Computed values

Q: What does r2SCAN meta-GGA give for luzonite-type InGa3N4?
A: The G_VRH is 92.12 GPa, the VRH Young's modulus is 235.7 GPa, the Γ-point frequency of the computational cell's topmost phonon branch is 668.3 cm⁻¹, the excess enthalpy over a mechanical mixture of F-43m GaN and F-43m InN is 45.60 meV per atom, the νH is 0.279 and the Vickers hardness HV from an empirical formula is 13.91 GPa.

Q: What does PET-OMat-S (machine-learned potential) give for Au4Zn (space group I4/mmm)?
A: The G_VRH is 13.22 GPa, the VRH Young's modulus is 38.31 GPa, the elastic stiffness c11 is 133.3 GPa, the elastic stiffness c12 is 118.2 GPa, the elastic stiffness c13 is 123.6 GPa and the elastic stiffness c33 is 129.4 GPa.

Q: What does MACE-MPA-0 (machine-learned potential) give for monoclinic InGaAs2O8 (space group C2, monoclinic)?
A: The G_VRH is 16.04 GPa, the VRH Young's modulus is 35.81 GPa, the Γ-point frequency of the computational cell's topmost phonon branch is 898.8 cm⁻¹, the νH is 0.116, the polycrystalline longitudinal sound velocity is 3.230 km/s and the S-wave velocity of the polycrystalline material is 2.129 km/s.

Task: estimate the HISS result for cubic V3P (space group Pm-3n, cubic).
Answer: G_VRH 147.5 GPa, VRH Young's modulus 370.7 GPa, elastic stiffness c11 529.0 GPa, elastic stiffness c12 115.9 GPa, elastic stiffness c44 117.5 GPa and νH 0.256

Task: estimate the PET-OMAD-S (machine-learned potential) result for rhombohedral K4CdAs2 (space group R-3m, rhombohedral).
Answer: G_VRH 7.18 GPa, VRH Young's modulus 18.56 GPa, elastic stiffness c11 26.13 GPa, elastic stiffness c12 8.45 GPa, elastic stiffness c13 7.78 GPa and elastic stiffness c33 34.91 GPa

Task: estimate the HSE06 hybrid DFT result for Rb2NaCaF6 (space group Fm-3m).
Answer: G_VRH 7.82 GPa, VRH Young's modulus 21.74 GPa, elastic stiffness c11 54.95 GPa, elastic stiffness c12 21.99 GPa, elastic stiffness c44 4.50 GPa and νH 0.390

Q: What does PET-MAD-S 1.6 (machine-learned potential) give for orthorhombic ScIn2AlN4 (space group Amm2, orthorhombic)?
A: The G_VRH is 65.21 GPa, the VRH Young's modulus is 170.8 GPa, the νH is 0.309, the polycrystalline longitudinal sound velocity is 6.660 km/s, the S-wave velocity of the polycrystalline material is 3.500 km/s and the Debye temperature derived from elastic moduli is 484.1 K.

Task: estimate the PET-OMAD-S (machine-learned potential) result for triclinic CaMg2ZnBi2N6 (space group P1, triclinic).
Answer: G_VRH 42.22 GPa, VRH Young's modulus 111.5 GPa, Γ-point frequency of the computational cell's topmost phonon branch 653.1 cm⁻¹, excess enthalpy over a mechanical mixture of P1 CaMg3Bi2N6 and P1 CaZn3Bi2N6 4.924 meV per atom, νH 0.321 and polycrystalline longitudinal sound velocity 5.154 km/s

Task: estimate the PET-MAD-S 1.6 (machine-learned potential) result for rhombohedral BaSrAuGe (space group R3m, rhombohedral).
Answer: G_VRH 9.62 GPa, VRH Young's modulus 24.43 GPa, elastic stiffness c11 58.82 GPa, elastic stiffness c12 9.72 GPa, elastic stiffness c13 4.67 GPa and elastic stiffness c33 21.96 GPa

Q: What does PET-OMat-S (machine-learned potential) give for tetragonal SrAuCuGe2 (space group I-4m2, tetragonal)?
A: The G_VRH is 23.73 GPa, the VRH Young's modulus is 63.50 GPa, the elastic stiffness c11 is 114.9 GPa, the elastic stiffness c12 is 18.41 GPa, the elastic stiffness c13 is 54.46 GPa and the elastic stiffness c33 is 109.8 GPa.

Q: What does GGA-PBEsol give for monoclinic Ba2SrMg2P4 (space group C2/m, monoclinic)?
A: The G_VRH is 31.09 GPa, the VRH Young's modulus is 76.85 GPa, the νH is 0.236, the polycrystalline longitudinal sound velocity is 4.827 km/s, the S-wave velocity of the polycrystalline material is 2.838 km/s and the Debye temperature derived from elastic moduli is 317.9 K.

Task: estimate the PET-MAD-S 1.6 (machine-learned potential) result for tetragonal CaScS2 (space group P4/mmm, tetragonal).
Answer: G_VRH 48.35 GPa, VRH Young's modulus 119.7 GPa, elastic stiffness c11 134.1 GPa, elastic stiffness c12 72.37 GPa, elastic stiffness c13 24.39 GPa and elastic stiffness c33 175.9 GPa